{"formula": "La₃PtTe₂", "sg": "I4/mmm, tetragonal", "case": "(100) surface, 4.5 Å thick", "xc": "HSE06 hybrid DFT", "work function [eV]": 2.67}